DFT results

## CoOsSiP7 (#7)
r2SCAN results
cell volume per atom: 15.1 Å3/atom

## SrAuO2 (#12), H_i
derived from the study of a defect (r2SCAN, against HSE06's band edges), and from the study of self-trapping (r2SCAN, with the carrier's self-interaction removed) results
ΔE for replacing h⁺ with H⁺: -0.67 eV

## Li2Pt2Ti2O9 (P-3c1)
r2SCAN results
cell volume per atom: 10.4 Å3/atom

## LaInS2 (#194)
r2SCAN+rVV10 results
K0: 44 GPa

## LiV4Zn3 (#12)
r2SCAN results
heat of formation: -0.04 eV/atom

## ZnBeTe2 (#122), P_Te
a hydrogen-like model (on r2SCAN's band mass) results
remark: a hydrogen-like estimate
P acceptor transition level relative to the VBM: 0.09 eV
depth of the defect's deepest level from the nearer band edge: 0.09 eV

## SrCN2 (#167), spin-restricted
r2SCAN results
calculated bandgap: 2.73 eV

## Li3GeS (#166)
r2SCAN+rVV10 results
heat of formation: -0.99 eV/atom

## Ti9O2N8 (#166)
PBEsol results
crystal density: 5.08 g/cm^3
energy above the convex hull of competing phases: 30 meV/atom
DOS at EF: 0.40 per eV per atom

## L12 TaIr3 (#221)
r2SCAN results
magnetic moment: 0.00 μB/atom

## CsAgZrSeS2 (P21/m)
r2SCAN results
K0: 35 GPa

## Sc3Hf2B4N3 (R-3m)
r2SCAN results
shear modulus: 197 GPa
E: 459 GPa